crystal  system  theory  remark  Zn 2p chemical shift in binding energy, referenced to the average of all Zn sites in the defect-free film [eV]
a-Ga-Zn-O (cation ratio Ga:Zn = 1:2)  Zn atom (neighbours O at 1.90, 1.95 and 2.06 Å; H at 1.66 Å; nearest metal Zn at 2.92 Å; 1.66 Å from the defect) at interstitial H (charge -1; as H on metal; nearest metals Zn at 1.7 Å, Ga at 1.7 Å, Zn at 2.7 Å, Zn at 3.0 Å and Zn at 3.1 Å)  HSE06 ΔSCF on r²SCAN geometries  not checked against measurements; a learned potential made the glass; usually not the lowest form at this charge; without the cell's charged background, about 0.2 eV higher per unit of positive charge  -0.10